Computed values

| Formula | Space group | Method | Result |
|---|---|---|---|
| Ca3Y2Ti3O12 | Ia-3d | r2SCAN | calculated density 3.87 g/cc; signed distance to the hull of all other phases (positive above) 19 meV per atom; cohesive energy E_c 6.67 eV/atom |
| B3 Be2 O24 P7 | P2/c | r2SCAN+rVV10 | ΔE_f -2.51 eV/atom |
| F1 Ge1 N1 | Pca21 | the Wannier-Mott model (on r2SCAN's masses and permittivity) | Wannier-Mott exciton binding energy 0.351 eV; exciton radius in the hydrogenic Wannier-Mott model 6.1 Å |
| Pt2SeS3 | R-3m | r2SCAN | high-frequency relative permittivity 12.08 |
| O7 Rb2 W2 | P21/c | r2SCAN with independent particles and HSE06's gap, at 589 nm | birefringence at 589 nm (if below the direct band gap) 0.087; real part of the refractive index at 589 nm (provided the direct gap exceeds the photon energy) 2.04 |
| Ge1 Se2 Zn1 | P3m1 | derived from a calculation of masses (PBEsol's bands fitted to HSE06's, with spin-orbit coupling) | HSE06 limited electron DOS mass 0.39 m₀ |
| Ge3 La1 Ti1 | P63/mmc | r2SCAN | ΔE_f -0.78 eV/atom |
| KCuO | Cmcm | a calculation of effective masses (r2SCAN on HSE06's structure, without spin-orbit coupling) | m_h* along the lightest direction 0.34 m₀; VB1–VB2 splitting at the VBM 0.30 eV |